polar orthorhombic (Pca21) Hf0.5Zr0.5O2 with Y on 6.25% of the cation sites and compensating vacancies on 1.56% of the O sites, biaxially strained (-3%) (001) film, one Hf15Zr15Y2O63 special quasi-random supercell, monodomain state, direction 1 the long axis and direction 3 the polar axis, with P measured from fluorite by PBEsol (remark: not checked against measurements) -> elastic constant C11 440 GPa, elastic constant C22 375 GPa, elastic constant C33 414 GPa, elastic constant C23 155 GPa, elastic constant C13 150 GPa, elastic constant C12 213 GPa
wurtzite-phase ZnO, biaxially strained (-1%) (0001) film, monodomain state by PBEsol (remark: not checked against measurements) -> elastic constant C11 204 GPa, elastic constant C12 128 GPa, elastic constant C13 115 GPa, elastic constant C33 236 GPa, elastic constant C44 34 GPa
charge-compensated La/Ce co-doped polar orthorhombic Hf0.5Zr0.5O2 (Pca2_1) with La on 12.5% and Ce on 6.25% of cation sites and vacancies on 3.12% of O sites, fully relaxed, one Hf13Zr13La4Ce2O62 special quasirandom structure (SQS), single-domain, x_1 along the long axis and x_3 along P, with P referenced to fluorite by HSE06 (remark: not checked against measurements; the polar phase is strongly distorted) -> elastic constant C11 309 GPa, elastic constant C22 371 GPa, elastic constant C33 369 GPa, elastic constant C23 129 GPa, elastic constant C13 101 GPa, elastic constant C12 116 GPa
wurtzite AlN co-doped with Li (8.33% of cation sites) and Hf (16.7% of cation sites), zero stress, one Al36Hf8Li4N48 special quasirandom structure (SQS), single-domain by r2SCAN (remark: not checked against measurements) -> elastic constant C11 312 GPa, elastic constant C12 127 GPa, elastic constant C13 117 GPa, elastic constant C33 235 GPa, elastic constant C44 97 GPa
polar orthorhombic (Pca21) Hf0.25Zr0.75O2 with uncompensated vacancies on 6.25% of the O sites, stress-free, one quasi-random Zr24Hf8O60 cell, single domain, axis 1 the long one and 3 along the polarization as counted from fluorite by r²SCAN+rVV10 (remark: not checked against measurements) -> elastic constant C11 366 GPa, elastic constant C22 361 GPa, elastic constant C33 320 GPa, elastic constant C23 116 GPa, elastic constant C13 109 GPa, elastic constant C12 150 GPa
polar Pca2₁ phase of ZrO2 with 3.12 cat.% Sc and 3.12 cat.% Ta, fully relaxed, one Zr30ScTaO64 special quasirandom structure (SQS), single-domain, x_1 along the long axis and x_3 along P, with P referenced to fluorite by r2SCAN (remark: not checked against measurements) -> elastic constant C11 349 GPa, elastic constant C22 386 GPa, elastic constant C33 379 GPa, elastic constant C23 125 GPa, elastic constant C13 100 GPa, elastic constant C12 133 GPa
polar orthorhombic (Pca21) Hf0.25Zr0.75O2 with Ba on 6.25% of the cation sites and compensating vacancies on 3.12% of the O sites, fully relaxed, one Zr23Hf7Ba2O62 special quasirandom structure (SQS), single-domain, x_1 along the long axis and x_3 along P, with P referenced to fluorite by r²SCAN+rVV10 (remark: not checked against measurements) -> elastic constant C11 343 GPa, elastic constant C22 316 GPa, elastic constant C33 328 GPa, elastic constant C23 103 GPa, elastic constant C13 101 GPa, elastic constant C12 125 GPa
polar orthorhombic (Pca21) Hf0.5Zr0.5O2 with Mg on 9.38% of the cation sites and compensating vacancies on 4.69% of the O sites, fully relaxed, one Zr15Hf14Mg3O61 special quasirandom structure (SQS), single-domain, x_1 along the long axis and x_3 along P, with P referenced to fluorite by PBEsol (remark: not checked against measurements) -> elastic constant C11 307 GPa, elastic constant C22 355 GPa, elastic constant C33 353 GPa, elastic constant C23 119 GPa, elastic constant C13 101 GPa, elastic constant C12 128 GPa
wurtzite Al0.67Sc0.33N with Y on 12.5% of the cation sites, stress-free, one quasi-random Al26Sc16Y6N48 cell, single domain by r²SCAN+rVV10 (remark: not checked against measurements) -> elastic constant C11 265 GPa, elastic constant C12 151 GPa, elastic constant C13 130 GPa, elastic constant C33 182 GPa, elastic constant C44 98 GPa
Be-doped wurtzite AlN with 12.5% cation substitution and compensating N vacancies on 4.17% of N sites, zero stress, one Al42Be6N46 special quasirandom structure (SQS), single-domain by HSE06 (remark: not checked against measurements) -> elastic constant C11 368 GPa, elastic constant C12 132 GPa, elastic constant C13 105 GPa, elastic constant C33 343 GPa, elastic constant C44 111 GPa
polar orthorhombic (Pca21) HfO2 with Si on 6.25% of the cation sites, biaxially strained (0%) (111) film, one Hf30Si2O64 special quasi-random supercell, monodomain state, direction 1 the long axis and direction 3 the polar axis, with P measured from fluorite by r²SCAN+rVV10 (remark: not checked against measurements) -> elastic constant C11 302 GPa, elastic constant C22 393 GPa, elastic constant C33 387 GPa, elastic constant C23 138 GPa, elastic constant C13 84 GPa, elastic constant C12 126 GPa
polar orthorhombic (Pca21) HfO2 with Cr on 18.8% of the cation sites and compensating vacancies on 4.69% of the O sites, fully relaxed, one Hf26Cr6O61 special quasirandom structure (SQS), single-domain, x_1 along the long axis and x_3 along P, with P referenced to fluorite by HSE06 (remark: not checked against measurements) -> elastic constant C11 248 GPa, elastic constant C22 353 GPa, elastic constant C33 324 GPa, elastic constant C23 98 GPa, elastic constant C13 53 GPa, elastic constant C12 105 GPa
polar orthorhombic (Pca21) ZrO2 with Ca on 3.12% of the cation sites and compensating vacancies on 1.56% of the O sites, biaxially strained (+2%) (001) film, one Zr31CaO63 special quasi-random supercell, monodomain state, direction 1 the long axis and direction 3 the polar axis, with P measured from fluorite by PBEsol (remark: not checked against measurements) -> elastic constant C11 247 GPa, elastic constant C22 336 GPa, elastic constant C33 326 GPa, elastic constant C23 105 GPa, elastic constant C13 77 GPa, elastic constant C12 78 GPa
polar orthorhombic (Pca21) Hf0.5Zr0.5O2 with Sm on 18.8% of the cation sites and compensating vacancies on 4.69% of the O sites, fully relaxed, one Hf13Zr13Sm6O61 special quasirandom structure (SQS), single-domain, x_1 along the long axis and x_3 along P, with P referenced to fluorite by r2SCAN (remark: not checked against measurements; the polar phase is strongly distorted; a more distorted form of the stress-free polar phase is lower) -> elastic constant C11 305 GPa, elastic constant C22 357 GPa, elastic constant C33 351 GPa, elastic constant C23 129 GPa, elastic constant C13 105 GPa, elastic constant C12 127 GPa
charge-compensated La/Gd co-doped polar orthorhombic ZrO2 (Pca2_1) with La on 6.25% and Gd on 6.25% of cation sites and vacancies on 3.12% of O sites, fully relaxed, one Zr28La2Gd2O62 special quasirandom structure (SQS), single-domain, x_1 along the long axis and x_3 along P, with P referenced to fluorite by r2SCAN (remark: not checked against measurements; the polar phase is strongly distorted) -> elastic constant C11 310 GPa, elastic constant C22 369 GPa, elastic constant C33 368 GPa, elastic constant C23 132 GPa, elastic constant C13 102 GPa, elastic constant C12 131 GPa
wurtzite AlN co-doped with Ca (8.33% of cation sites) and Ta (4.17% of cation sites), zero stress, one Al42Ca4Ta2N48 special quasirandom structure (SQS), single-domain by HSE06 (remark: not checked against measurements) -> elastic constant C11 341 GPa, elastic constant C12 135 GPa, elastic constant C13 118 GPa, elastic constant C33 299 GPa, elastic constant C44 105 GPa
polar orthorhombic (Pca21) ZrO2 with Sr on 3.12% of the cation sites and compensating vacancies on 1.56% of the O sites, biaxially strained (-1%) (111) film, one Zr31SrO63 special quasi-random supercell, monodomain state, direction 1 the long axis and direction 3 the polar axis, with P measured from fluorite by LDA (remark: not checked against measurements) -> elastic constant C11 400 GPa, elastic constant C22 371 GPa, elastic constant C33 353 GPa, elastic constant C23 125 GPa, elastic constant C13 134 GPa, elastic constant C12 169 GPa
polar orthorhombic (Pca21) Hf0.5Zr0.5O2 with Ti on 6.25% of the cation sites, biaxially strained (-2%) (111) film, one Hf15Zr15Ti2O64 special quasi-random supercell, monodomain state, direction 1 the long axis and direction 3 the polar axis, with P measured from fluorite by r2SCAN (remark: not checked against measurements) -> elastic constant C11 406 GPa, elastic constant C22 411 GPa, elastic constant C33 394 GPa, elastic constant C23 134 GPa, elastic constant C13 121 GPa, elastic constant C12 162 GPa
wurtzite ZnO alloyed with Cd at 25% of the cation sites, (0001) film, +1% biaxial strain, one Zn36Cd12O48 SQS, single-domain by PBEsol (remark: not checked against measurements; the gap is narrow, which makes responses unsure) -> elastic constant C11 178 GPa, elastic constant C12 113 GPa, elastic constant C13 101 GPa, elastic constant C33 164 GPa, elastic constant C44 32 GPa
polar Pca2₁ phase of HfO2 with 12.5 cat.% Ga and 12.5 cat.% Ta, fully relaxed, one Hf24Ga4Ta4O64 special quasirandom structure (SQS), single-domain, x_1 along the long axis and x_3 along P, with P referenced to fluorite by PBEsol (remark: not checked against measurements) -> elastic constant C11 268 GPa, elastic constant C22 359 GPa, elastic constant C33 374 GPa, elastic constant C23 124 GPa, elastic constant C13 76 GPa, elastic constant C12 97 GPa
wurtzite Al0.75Sc0.25N with B on 2.08% of the cation sites, stress-free, one quasi-random Al35Sc12BN48 cell, single domain by r2SCAN (remark: not checked against measurements) -> elastic constant C11 332 GPa, elastic constant C12 148 GPa, elastic constant C13 128 GPa, elastic constant C33 250 GPa, elastic constant C44 107 GPa
polar orthorhombic (Pca21) ZrO2 with Ce on 6.25% of the cation sites, biaxially strained (+1%) (111) film, one Zr30Ce2O64 special quasi-random supercell, monodomain state, direction 1 the long axis and direction 3 the polar axis, with P measured from fluorite by r²SCAN+rVV10 (remark: not checked against measurements) -> elastic constant C11 331 GPa, elastic constant C22 373 GPa, elastic constant C33 365 GPa, elastic constant C23 122 GPa, elastic constant C13 97 GPa, elastic constant C12 127 GPa
wurtzite AlN co-doped with In (12.5% of cation sites) and Y (12.5% of cation sites), zero stress, one Al36In6Y6N48 special quasirandom structure (SQS), single-domain by r2SCAN (remark: not checked against measurements) -> elastic constant C11 311 GPa, elastic constant C12 131 GPa, elastic constant C13 113 GPa, elastic constant C33 291 GPa, elastic constant C44 91 GPa
polar orthorhombic (Pca21) Hf0.5Zr0.5O2 with Ge on 6.25% of the cation sites, biaxially strained (+2%) (001) film, one Hf15Zr15Ge2O64 special quasi-random supercell, monodomain state, direction 1 the long axis and direction 3 the polar axis, with P measured from fluorite by PBEsol (remark: not checked against measurements) -> elastic constant C11 189 GPa, elastic constant C22 341 GPa, elastic constant C33 333 GPa, elastic constant C23 116 GPa, elastic constant C13 57 GPa, elastic constant C12 62 GPa